formula	space group	system	theory	remark	result
CuNiHfSi2	No. 119	-	HSE06 hybrid DFT	-	mean atomic volume 14 Å³/atom
InTi3	No. 139	-	DFT-LDA	-	mean atomic volume 17 Å³/atom
Ti2Ba3S7	No. 139	at a pressure of 0.5 GPa	optPBE-vdW	-	mean atomic volume 24 Å³/atom
Hf2Ti2CN3	Pmmm	-	DFT (PBEsol)	-	ΔHf -1.7 eV/atom
FeSi	Pm-3m	-	HSE06 hybrid DFT	-	density of electronic states g(E) within roughly 0.4 eV on either side of the Fermi level 0.061 states/eV per atom
Al2ZnSe2S2	No. 3	-	MN15-L	-	harmonic average of the effective mass of holes over crystal directions 0.817 m_e
Lu2C3N6	No. 12	keeping the Y2C3N6 lattice	DFT (PBEsol)	-	calculated minimum direct energy gap 2.625 eV
IrScMgSi	No. 216	-	WC	-	mean atomic volume 15 Å³/atom
Rb2TeBr4I2	No. 87	-	HISS	without LO-TO splitting	highest phonon wavenumber at q = 0 (without LO–TO splitting) 179 cm^-1
AgLa2Sr	No. 99	-	DFT (PBEsol)	-	a-axis length 3.766 Å; cell length c 9.233 Å; volumetric mass density 6.001 g/cm3; average nearest-neighbor distance 3.325 Å
Mo2Zr2CN	No. 10	-	r2SCAN+D3(BJ)	-	bulk elastic modulus 217 GPa
PtTiSSe3	No. 156	-	DFT-LDA	-	mean atomic volume 20 Å³/atom
TiZrS4	No. 74	-	DFT (PBEsol)	-	mean atomic volume 21 Å³/atom
AgSnGaF6	P3	-	r2SCAN+rVV10	-	VRH shear modulus G 15.82 GPa; VRH-averaged elastic modulus E 41.97 GPa; elastic stiffness c11 85.46 GPa; elastic stiffness c12 50.53 GPa; elastic stiffness c13 20.48 GPa
Hf2NSe	R3m	-	DFT (PBEsol)	-	calculated band-gap energy 0.0 eV
ZnMg4Se5	No. 160	-	mBEEF	-	effective mass of electrons 0.23 m_e
fluorite-type platinum dialuminide	No. 225	[001] axis strained uniaxially by -3.6%	HSE06 hybrid DFT	-	density of electronic states g(E) within roughly 0.2 eV on either side of the Fermi level 0.336 states/eV per atom; mean magnitude of the group velocity on the Fermi surface 11.54 10⁵ m/s; strain energy Es 10.68 meV atom⁻¹; axial stress under uniaxial loading (tensile positive) -5.008 GPa
Al6IrNiRh4	No. 139	-	PET-OMat-S (machine-learned potential)	-	VRH shear modulus G 76.10 GPa; VRH-averaged elastic modulus E 201.2 GPa; elastic stiffness c11 310.9 GPa; elastic stiffness c12 92.59 GPa; elastic stiffness c13 161.9 GPa; elastic stiffness c33 239.7 GPa
NiV3Hf2	No. 166	-	DFT (PBEsol)	-	bulk elastic modulus 171 GPa
EuY2O4I	P4/mmm	-	DFT (PBEsol)	without LO-TO splitting	highest phonon wavenumber at q = 0 (without LO–TO splitting) 525 cm^-1
TaNb2	No. 12	-	optB88-vdW	-	density of electronic states g(E) within roughly 0.4 eV on either side of the Fermi level 1.369 states/eV per atom
AlInSe2	No. 9	-	mBEEF	doubtful	effective mass of electrons 0.35 m_e
HfNbCN	P4/mmm	-	r2SCAN meta-GGA	-	density of electronic states g(E) within roughly 0.2 eV on either side of the Fermi level 0.351 states/eV per atom; mean magnitude of the group velocity on the Fermi surface 8.033 10⁵ m/s; VRH shear modulus G 187.0 GPa; VRH-averaged elastic modulus E 463.4 GPa; elastic stiffness c11 560.2 GPa; elastic stiffness c12 227.5 GPa
SnCoLa2	No. 160	under biaxial strain of +1.6% in the (11-20) plane	vdW-DF3-opt1	-	density of electronic states g(E) within roughly 0.2 eV on either side of the Fermi level 0.941 states/eV per atom; mean magnitude of the group velocity on the Fermi surface 2.342 10⁵ m/s; strain energy Es 2.037 meV atom⁻¹; mean in-plane stress (negative in compression) 0.811 GPa
Zn3BeTe4	No. 215	under biaxial strain of -3% in the (001) plane	HSE06 hybrid DFT	-	calculated minimum direct energy gap 2.553 eV
GaSnCsCl6	No. 149	-	DFT (PBEsol)	doubtful	harmonic average of the effective mass of holes over crystal directions 8.248 m_e
BaLi2S2	No. 139	-	WC	-	ΔHf -1.7 eV/atom
Mg2Be3STe4	R3m	-	HSEsol	-	calculated band-gap energy 2.1 eV
Pd3MoTi4	No. 123	-	r2SCAN meta-GGA	-	mean atomic volume 16 Å³/atom
Ga3CdCa	No. 119	-	DFT (PBEsol)	without LO-TO splitting	highest phonon wavenumber at q = 0 (without LO–TO splitting) 249 cm^-1
In2AlGa2Sb5	No. 160	-	MACE-MPA-0 (machine-learned potential)	-	bulk elastic modulus 46 GPa
AuCuIn2Te4	I-4	-	HISS+SOC	-	effective mass of electrons 0.06 m_e